Computed values

| Compound | Symmetry | Method | Total magnetic moment per atom [μB/atom] |
|---|---|---|---|
| MoTe2O7 | Pmn21 | r²SCAN+rVV10 | 0.00 |